Calculations on Ga₆PAs₄Sb in R3 (lattice fixed to that of In₆PAs₄Sb) with mBJ yield a theoretical band gap of 0.00 eV.
Calculations on Fe₃Co₃Mg₂C₂ in P4mm with PET-OMat-S (machine-learned potential) (remark: without LO-TO splitting) yield a highest Γ-point phonon frequency of 680 cm⁻¹.
With PBE, we obtain for W₄Ge₃Si₅ in Cm an a of 8.017 Å, a unit cell dimension b of 4.632 Å, a c lattice constant of 9.267 Å, a ρ of 10.55 g/cm3, a mean nearest-neighbor separation of 2.624 Å and a lattice angle β of the conventional cell of 90.01 deg.
Calculations on Na₉Si₄ in Cmcm with PET-OMat-S (machine-learned potential) yield a shear modulus (VRH average) of 9.90 GPa, a VRH Young's modulus of 25.46 GPa, a Hill-averaged Poisson ratio of 0.286, a polycrystalline longitudinal sound velocity of 4.437 km s⁻¹, an isotropic aggregate VS of 2.430 km s⁻¹ and a θD from the mean sound velocity of 278.4 K.
Calculations on SnGe2Si3N8 in C2/m (+3.6% uniaxial strain along [100]) with PBEsol (remark: without LO-TO splitting) yield a highest Γ-point phonon frequency of 828 cm⁻¹.
With PBE, we obtain for lanthanum oxyfluoride in F4̄3m an incompressibility of 119 GPa.
Calculations on Zn₂SSe in Cm with vdW-DF-cx yield a V/N of 21.0 A^3/atom.
Calculations on BiRuO₃ in R3c with PBE yield a formation energy from the elements of -0.93 eV per atom.